Calculated properties

According to r2SCAN's bands fitted to HSE06's (with spin-orbit coupling), orthorhombic Zn<sub>2</sub>GaO<sub>2</sub>N (Cmc2<sub>1</sub>, orthorhombic) has an E<sub>CBM</sub> − E<sub>VBM</sub> of the bands used (HSE06+SOC) of 2.63 eV.
At the r²SCAN level, GaAlSb2 (R3m) shows a largest principal value of the lattice thermal conductivity tensor at 300 K calculated with the r²SCAN functional of 42.22 W/m·K.
At the Boltzmann equation in the hybrid HSE06 level, trigonal InSiO<sub>3</sub> (P-31m, trigonal) (temperature: 300) shows an average κ<sub>L</sub> at 300 K (HSE06, BTE) of 27.10 W/m·K, a lowest principal lattice thermal conductivity (LTC) at 300 K from an HSE06 phonon BTE calculation of 20.09 W/m·K, a ratio of κ<sub>L</sub> along the most conductive direction to that along the least conductive at 300 K (Boltzmann transport, HSE06) of 1.52, a mean frequency-normalised phonon linewidth at 300 K from HSE06 Boltzmann transport of 0.90 % and a κ<sub>C</sub>/(κ<sub>P</sub> + κ<sub>C</sub>) at 300 K (phonon BTE, HSE06) of 1.00 %.
At the r²SCAN level, the (10-12) surface of MnPtAl (P63/mmc) shows a specific surface energy of 1.6 J m⁻².
According to r²SCAN, B2 ZrZn has a density of 7.09 g/cm³, a formation energy ΔE<sub>cp</sub> relative to the most competing phases of -29 meV atom⁻¹, a cohesive energy of the solid of 3.90 eV/atom and a DOS at the Fermi level of 0.16 per eV per atom.
At the r²SCAN level, Sc5MgIn2 (P4/mmm) shows a V/N of 23 Å³ per atom.
At the r²SCAN level, cubic Zr<sub>3</sub>Ni<sub>6</sub>Al<sub>2</sub> intermetallic (Im-3m, cubic) shows a net spin moment of 0.0 μ_B/atom.
According to r²SCAN, monoclinic KLi<sub>3</sub>Te<sub>2</sub> (potassium lithium telluride) (C2/m, monoclinic) has a net spin moment of 0.0 μ_B/atom.
At the r²SCAN level, tetragonal MgHgSi<sub>2</sub>P<sub>4</sub> (I-4, tetragonal) shows a high-frequency dielectric constant of 9.74, a lowest zone-centre optical mode frequency of 70 cm-1, a maximum zone-center phonon frequency with LO-TO splitting of 507 cm-1 and a largest principal static dielectric constant of 13.0.
At the r2SCAN+rVV10 level, rhombohedral Ge<sub>4</sub>Te<sub>3</sub>Se (R3m, rhombohedral) shows an a-axis lattice thermal conductivity at 300 K (r2SCAN, phonon BTE) of 2.52 W/m·K, a lattice thermal conductivity along the b axis at 300 K (BTE, r2SCAN) of 2.52 W/m·K, a lattice thermal conductivity along [001] at 300 K obtained by solving the BTE with r2SCAN force constants of 1.97 W/m·K, a mean free path above which phonons carry half of the heat at 300 K (Boltzmann transport, r²SCAN) of 8.8 nm, an isotopically pure average lattice thermal conductivity at 300 K (r2SCAN, BTE) of 2.38 W/m·K and a Γ<sub>4ph</sub>/Γ<sub>total</sub> of heat-carrying phonons at 300 K (r2SCAN, BTE) of 11.1 %.
According to Boltzmann equation in r2SCAN+U, monoclinic LuWO<sub>4</sub> (lutetium tungsten oxide) (P2/c, monoclinic) (remark: without scattering by spins) has a lattice thermal conductivity anisotropy κ<sub>max</sub>/κ<sub>min</sub> at 300 K (r2SCAN+U, BTE) of 1.80, a lowest directional κ<sub>L</sub> at 300 K (r2SCAN+U, phonon BTE) of 4.54 W/m·K, a r2SCAN+U BTE lattice thermal conductivity κ<sub>lat</sub> at 300 K, averaged over x, y and z of 6.63 W/m·K and a r2SCAN+U direction-averaged lattice thermal conductivity κ<sub>L</sub> for 50 nm grains at 300 K of 3.8 W/m·K.
At the r²SCAN level, Sc2MoO6 (P321) (temperature: 300) shows a lattice thermal conductivity along [001] at 300 K obtained by solving the BTE with r2SCAN force constants of 3.36 W/m·K.
At the HSE06 level, monoclinic KVO<sub>2</sub>(SeO<sub>4</sub>)·H<sub>2</sub>O (P2<sub>1</sub>/c, monoclinic) shows a computed E<sub>g</sub>^dir of 4.70 eV, a density of 3.07 g/cm³ and a formation energy ΔE<sub>cp</sub> relative to the most competing phases of 21 meV atom⁻¹.
At the r2SCAN+rVV10 level, cubic AgBC<sub>4</sub>N<sub>4</sub> (P-43m, cubic) shows a net spin moment of 0.0 μ_B/atom.
At the r²SCAN level, tetragonal Tb<sub>2</sub>SeS (I4<sub>1</sub>/amd, tetragonal) (remark: 4f moments left out) shows a net spin moment of 0.0 μ_B/atom.
According to HSE06, rhombohedral Y<sub>3</sub>IrO<sub>6</sub> (yttrium iridium oxide) (R-3, rhombohedral) has a computed E<sub>g</sub>^dir of 3.92 eV, a density of 6.75 g/cm³ and a formation energy ΔE<sub>cp</sub> relative to the most competing phases of 40 meV atom⁻¹.
According to r2SCAN+rVV10, the (101) surface of Au4In3Sn (Pmm2) has a specific surface energy of 0.9 J m⁻².
At the r²SCAN level, orthorhombic Sc<sub>2</sub>SbS (Pnma, orthorhombic) shows a density of 4.58 g/cm³, a formation energy ΔE<sub>cp</sub> relative to the most competing phases of -10 meV atom⁻¹, a cohesive energy of the solid of 5.01 eV/atom and a DOS at the Fermi level of 0.36 per eV per atom.
According to r²SCAN, digenite (Cu<sub>9</sub>S<sub>5</sub>) has a density of 5.90 g/cm³, a formation energy ΔE<sub>cp</sub> relative to the most competing phases of 70 meV atom⁻¹, a cohesive energy of the solid of 3.73 eV/atom and a DOS at the Fermi level of 0.33 per eV per atom. In the lab, Cu9S5 (digenite) shows a density of 5.55 g/cm³.
According to r²SCAN, monoclinic Na<sub>2</sub>BaSi<sub>2</sub>O<sub>6</sub> (P2<sub>1</sub>, monoclinic) has a net spin moment of 0.0 μ_B/atom.
At the r²SCAN level, Ga2Ge2O7 (C2/c) shows an a-axis lattice thermal conductivity at 300 K (r2SCAN, phonon BTE) of 6.93 W/m·K, a lattice thermal conductivity along the b axis at 300 K (BTE, r2SCAN) of 8.01 W/m·K, a lattice thermal conductivity along [001] at 300 K obtained by solving the BTE with r2SCAN force constants of 8.15 W/m·K, a mean free path above which phonons carry half of the heat at 300 K (Boltzmann transport, r²SCAN) of 83.0 nm, an isotopically pure average lattice thermal conductivity at 300 K (r2SCAN, BTE) of 7.85 W/m·K and a Γ<sub>4ph</sub>/Γ<sub>total</sub> of heat-carrying phonons at 300 K (r2SCAN, BTE) of 11.4 %.
According to r2SCAN+rVV10, Ta4BTe8 (Pbam) has a heat of formation of -0.5 eV/atom.
At the r²SCAN level, cubic Ti<sub>2</sub>ReRh intermetallic (Fm-3m, cubic) shows a heat of formation of -0.7 eV/atom.
According to an optimally tuned hybrid (PBE-based), orthorhombic Ca<sub>5</sub>Zr<sub>3</sub>F<sub>22</sub> (calcium zirconium fluoride) (P2<sub>1</sub>2<sub>1</sub>2, orthorhombic) has a tuned percentage of short-range HF exchange of 45.9 % and a spread Ω of the Wannier function used in the optimal tuning of 0.60 Å².